With r2SCAN+rVV10, we obtain for Zn2In2S5 (space group Cm) (no spin) a ρ_calc of 4.53 g/cm^3 and a crystal binding energy relative to isolated atoms of 3.52 eV per atom.
With r2SCAN, we obtain for the A-site-ordered perovskite BiCu3Fe4O12(100) surface a surface energy per unit area of 1.15 J/m2.
Calculations on MgCo2O3 (space group Cmmm) with HSE06 yield a net spin moment of 0.00 μB per atom.
With r2SCAN+U, we obtain for Sr4MnO6 (space group R-3c) a maximum atomic magnetic moment μ_max of 2.70 Bohr magnetons, a spontaneous magnetization of 0.00 T and an E(lowest non-FM order) − E(FM) of -0.8 meV per magnetic atom.